First-principles data

Task: estimate the r2SCAN result for Pd8Zn2In in C2/m.
Answer: R(450 nm) 55 %, R(550 nm) 60 %, R(633 nm) 63 % and R(650 nm) 64 %

Q: What does r2SCAN give for ScRu2Sn in P4/mmm?
A: The R(450 nm) is 44 %, the R(550 nm) is 43 %, the R(633 nm) is 42 % and the R(650 nm) is 41 %.

Task: estimate the r2SCAN result for tetragonal Cr1 Ti1 W6 in P4/mmm.
Answer: R(450 nm) 55 %, R(550 nm) 56 %, R(633 nm) 60 % and R(650 nm) 60 %

Task: estimate the r2SCAN result for rhombohedral Al1 Ca1 Zn17 in R3m.
Answer: R(450 nm) 78 %, R(550 nm) 78 %, R(633 nm) 76 % and R(650 nm) 76 %

Task: estimate the r2SCAN result for Ti2CAs in P63/mmc.
Answer: R(450 nm) 44 %, R(550 nm) 45 %, R(633 nm) 47 % and R(650 nm) 48 %

Q: What does r2SCAN give for La2Ir2Ga in Immm?
A: The R(450 nm) is 48 %, the R(550 nm) is 44 %, the R(633 nm) is 47 % and the R(650 nm) is 48 %.

Q: What does r2SCAN give for monoclinic Au5 Pt3 in P2/m?
A: The R(450 nm) is 57 %, the R(550 nm) is 65 %, the R(633 nm) is 69 % and the R(650 nm) is 69 %.

Q: What does r2SCAN give for rhombohedral Au4 Ca1 Cu1 Mg2 in R-3m?
A: The R(450 nm) is 59 %, the R(550 nm) is 71 %, the R(633 nm) is 77 % and the R(650 nm) is 77 %.

Q: What does r2SCAN give for hexagonal Au1 In1 Ti1 in P63/mmc?
A: The R(450 nm) is 46 %, the R(550 nm) is 50 %, the R(633 nm) is 53 % and the R(650 nm) is 54 %.

Task: estimate the r2SCAN result for BaPtZn3 in Imma.
Answer: R(450 nm) 42 %, R(550 nm) 43 %, R(633 nm) 44 % and R(650 nm) 45 %

Task: estimate the r2SCAN result for orthorhombic Na2 Ra1 Sn1 in Pmmn.
Answer: R(450 nm) 48 %, R(550 nm) 52 %, R(633 nm) 53 % and R(650 nm) 54 %

Task: estimate the r2SCAN result for BiPtInO6 in P42nm.
Answer: R(450 nm) 29 %, R(550 nm) 27 %, R(633 nm) 27 % and R(650 nm) 27 %

Q: What does r2SCAN give for monoclinic Ca1 Ge2 La1 Pd1 in C2/m?
A: The R(450 nm) is 44 %, the R(550 nm) is 47 %, the R(633 nm) is 44 % and the R(650 nm) is 44 %.

Q: What does r2SCAN give for tetragonal Cr1 In1 Mn2 N1 in P4/mmm?
A: The R(450 nm) is 45 %, the R(550 nm) is 47 %, the R(633 nm) is 53 % and the R(650 nm) is 55 %.

Q: What does r2SCAN give for orthorhombic Pt2 Sr1 Y1 in Pmn21?
A: The R(450 nm) is 46 %, the R(550 nm) is 45 %, the R(633 nm) is 50 % and the R(650 nm) is 49 %.

Task: estimate the r2SCAN result for SrPdCu in P-6m2.
Answer: R(450 nm) 45 %, R(550 nm) 46 %, R(633 nm) 46 % and R(650 nm) 45 %

Q: What does r2SCAN give for monoclinic Hf5 N6 Sc1 in C2/m?
A: The R(450 nm) is 83 %, the R(550 nm) is 94 %, the R(633 nm) is 95 % and the R(650 nm) is 95 %.

Task: estimate the r2SCAN result for tetragonal Co5 Ga2 Mn1 in I4/mmm.
Answer: R(450 nm) 48 %, R(550 nm) 55 %, R(633 nm) 56 % and R(650 nm) 56 %

Q: What does r2SCAN give for tetragonal Ag1 Cu2 S4 Si1 in I-42m?
A: The R(450 nm) is 18 %, the R(550 nm) is 14 %, the R(633 nm) is 10 % and the R(650 nm) is 10 %.

Q: What does r2SCAN give for cubic Ta1 Zn2 in Fd-3m?
A: The R(450 nm) is 44 %, the R(550 nm) is 51 %, the R(633 nm) is 51 % and the R(650 nm) is 52 %.

Task: estimate the r2SCAN result for orthorhombic Al5 Ir6 Sc1 in Immm.
Answer: R(450 nm) 42 %, R(550 nm) 44 %, R(633 nm) 46 % and R(650 nm) 46 %

Q: What does r2SCAN give for tetragonal Pd9 Ti2 Zr1 in P4/mmm?
A: The R(450 nm) is 59 %, the R(550 nm) is 67 %, the R(633 nm) is 65 % and the R(650 nm) is 64 %.

Task: estimate the r2SCAN result for Rh3InC in Pm-3m.
Answer: R(450 nm) 54 %, R(550 nm) 51 %, R(633 nm) 58 % and R(650 nm) 60 %

Task: estimate the r2SCAN result for BaVN3 in Cmcm.
Answer: R(450 nm) 35 %, R(550 nm) 42 %, R(633 nm) 43 % and R(650 nm) 42 %

Task: estimate the r2SCAN result for tetragonal Ba1 Ga1 Pt2 Zn1 in I-4m2.
Answer: R(450 nm) 46 %, R(550 nm) 49 %, R(633 nm) 56 % and R(650 nm) 58 %

Q: What does r2SCAN give for AuGe2SiP4 in Fmm2?
A: The R(450 nm) is 45 %, the R(550 nm) is 41 %, the R(633 nm) is 39 % and the R(650 nm) is 38 %.

Q: What does r2SCAN give for monoclinic Ag1 Ca3 Ga3 in C2/m?
A: The R(450 nm) is 50 %, the R(550 nm) is 54 %, the R(633 nm) is 59 % and the R(650 nm) is 59 %.

Task: estimate the r2SCAN result for CaAgZnIn in F-43m.
Answer: R(450 nm) 62 %, R(550 nm) 75 %, R(633 nm) 81 % and R(650 nm) 81 %

Q: What does r2SCAN give for ZnAl5S8 in F-43m?
A: The R(450 nm) is 17 %, the R(550 nm) is 13 %, the R(633 nm) is 9 % and the R(650 nm) is 8 %.

Task: estimate the r2SCAN result for cubic In1 Nb6 Ta1 in Pm-3.
Answer: R(450 nm) 58 %, R(550 nm) 61 %, R(633 nm) 62 % and R(650 nm) 62 %

Q: What does r2SCAN give for tetragonal Fe1 Ni1 P1 in P4/nmm?
A: The R(450 nm) is 49 %, the R(550 nm) is 52 %, the R(633 nm) is 55 % and the R(650 nm) is 55 %.

Q: What does r2SCAN give for hexagonal Au1 Ir2 Zn3 Zr3 in P-62m?
A: The R(450 nm) is 54 %, the R(550 nm) is 56 %, the R(633 nm) is 54 % and the R(650 nm) is 53 %.